Calculated properties

According to EAM (force field), Cu3Ag in Pmm2 has a lowest zone-center optical phonon frequency (negative if imaginary) of 69.19 1/cm. At the PBEsol+DMFT level, omega-Ti shows a maximum long-time d-shell magnetic moment in the paramagnetic phase of 0.134 μ_B, an instantaneous d-shell moment (maximum over sites) of 1.695 μ_B and a quasiparticle mass enhancement 1/Z of 1.210. According to DFT (r2SCAN), MgCdHg2Se4 in I-42m (+2% biaxial strain in the (110) plane) has a strain energy of 5.225 meV per atom and an avg. in-plane stress (+ = tension) of 1.514 GPa. At the DFT (PBEsol) level, the Y-Au-Ag compound YAu4Ag2 in I4/mmm, no. 139 (ε_biax = +1% in the (001) plane) shows a density of states within about 0.2 eV of the Fermi energy of 0.528 states/eV per atom, a strain energy of 2.062 meV per atom and an avg. in-plane stress (+ = tension) of 1.866 GPa. According to mBEEF, the molybdenum niobium sulfide MoNbS4 in Amm2, no. 38 has a density of states within about 0.4 eV of the Fermi energy of 0.369 states/eV per atom. According to hybrid DFT (HSE06), the lanthanum nickel arsenide La2NiAs in Pnma, no. 62 has a calculated Eg of 0.0 eV. At the DFT (r2SCAN) level, Cd7STe6 in I-4m2, no. 119 shows a calculated minimum direct band gap of 1.079 eV. At the HSE06+D3 level, rhombohedral S in R-3, no. 148 (ε_biax = +0.75% in the (0001) plane) shows a calculated minimum direct band gap of 3.493 eV, a strain energy of 0.076 meV per atom and an avg. in-plane stress (+ = tension) of 0.124 GPa. At the DFT (r2SCAN) level, YbNbO4 in I41/amd (remark: 4f levels left out) shows a direction-averaged hole mass mh (harmonic mean) of 1.426 m_e, a G_VRH of 37.89 GPa, a Young's modulus E in the Hill approximation of 104.8 GPa, an elastic stiffness c11 of 258.8 GPa and an elastic stiffness c12 of 89.95 GPa. According to PBEsol+SOC, YGa2 in P6/mmm has a density of states within about 0.2 eV of the Fermi energy of 0.416 states/eV per atom and an avg. Fermi velocity vF of 6.364 10⁵ m/s. At the r2SCAN+rVV10 level, OsS2Br12 in C2/m, no. 12 (at 0.5 GPa) shows a total magnetic moment per atom of 0.1 Bohr magnetons per atom. According to hybrid DFT (HSE06), Ba4Fe in Pm-3m (remark: without LO-TO splitting) has a highest phonon wavenumber at q = 0 (without LO–TO splitting) of 116 1/cm. At the hybrid DFT (HSE06) level, the barium zinc oxide Ba2ZnO3 in Immm, no. 71 shows a calculated Eg of 2.2 eV. According to MACE-MPA-0 (machine-learned potential), HgMg3S3Te in P3m1 has a bulk modulus B0 of 47 GPa. At the MACE-MPA-0 (machine-learned potential) level, the niobium nickel germanide NbNi6Ge6 in P6/mmm, no. 191 shows an average volume per atom of 13 Å^3/atom. At the DFT (r2SCAN) level, the barium zinc copper fluoride Ba4ZnCuF12 in C2/m, no. 12 shows a total magnetic moment per atom of 0.1 Bohr magnetons per atom. According to PBEsol+U, LaCuOTe in P4/nmm, no. 129 has a direction-averaged hole mass mh (harmonic mean) of 0.405 m_e. At the GFN1-xTB (tight binding) level, Nb8Re in I4/mmm shows a G_VRH of 45.21 GPa, a Young's modulus E in the Hill approximation of 118.3 GPa, an elastic stiffness c11 of 148.1 GPa, an elastic stiffness c12 of 76.10 GPa, an elastic stiffness c13 of 80.60 GPa and an elastic stiffness c33 of 159.2 GPa. At the r2SCAN+D4 level, CO2 in P42/mnm (started as P41212) shows a ΔEf of -1.4 eV atom⁻¹. At the rev-vdW-DF2 level, InSnSe in R-3m shows a ΔEf of -0.3 eV atom⁻¹. According to DFT (PBEsol), the Ta-Fe compound Ta4Fe3 in P6/mmm, no. 191 has a density of states within about 0.2 eV of the Fermi energy of 0.838 states/eV per atom, a spin polarisation in the vicinity of the Fermi level of -5.48 % and a highest spin moment of any atom of 1.466 μ_B. According to DFT (PBEsol), the cesium strontium zinc sulfide Cs2SrZn2S4 in C2/m, no. 12 has an average volume per atom of 27 Å^3/atom. According to rev-vdW-DF2, LaCdPS in R-3m, no. 166 has a direction-averaged hole mass mh (harmonic mean) of 0.653 m_e. According to PET-MAD-S 1.6 (machine-learned potential), the barium zinc germanide Ba3Zn4Ge2 in C2/m, no. 12 (remark: without LO-TO splitting) has a highest phonon wavenumber at q = 0 (without LO–TO splitting) of 175 1/cm. According to PBEsol+D3(BJ), CH3Br in P21/c, no. 14 has an average volume per atom of 12 Å^3/atom. According to hybrid DFT (HSE06), the Sc-Co-Ni-Zn compound Sc4Co2NiZn in R-3m, no. 166 (under uniaxial strain of +4.5% in the [1-100] direction) has a density of states within about 0.2 eV of the Fermi energy of 0.516 states/eV per atom, a strain energy of 13.50 meV per atom and a uniaxial stress (tension positive) of 5.795 GPa. According to DFT-LDA, the Ru-Co-Pt-Ni compound Ru2CoPtNi2 in P4mm, no. 99 has a mL (most magnetic element) of 0.027 μ_B, a Poisson's ratio (Hill) of 0.294, an aggregate compressional wave velocity VP of 6.082 km s⁻¹, an isotropic aggregate VS of 3.286 km s⁻¹ and a Debye temperature ΘD from the average sound velocity of 478.6 K. At the rVV10 level, Hf2VS2Se4 in P-3m1 (-0.8% uniaxial strain along [0001]) shows an average volume per atom of 23 Å^3/atom. According to DFT (PBEsol), the Er-Pt-Zn compound ErPt2Zn3 in P6/mmm, no. 191 (remark: doubtful: the run may have ended in a false, metastable or unconverged electronic or spin state) has a density of states within about 0.2 eV of the Fermi energy of 3.231 states/eV per atom and a spin polarisation in the vicinity of the Fermi level of -87.50 %. According to hybrid DFT (HSE06), PbN3Br in P21/m, no. 11 has a strong-absorption edge at α = 10 × 10⁴ cm⁻¹ of 4.001 eV, an optical reflectivity at a wavelength of 589 nm of 16.27 %, a refractive index n (λ = 589 nm) of 2.352, an extinction coefficient k at 589 nm of 0.000, a refractive index n (λ = 193 nm) of 1.872 and an extinction coefficient k at 193 nm of 1.848. At the optB88-vdW level, the Sr-Mg-Sn compound Sr2MgSn3 in Cm, no. 8 shows a density of states within about 0.2 eV of the Fermi energy of 0.248 states/eV per atom. According to MACE-MPA-0 (machine-learned potential), the hafnium aluminum oxide Hf2AlO in P63/mmc, no. 194 (remark: without LO-TO splitting) has a highest phonon wavenumber at q = 0 (without LO–TO splitting) of 325 1/cm.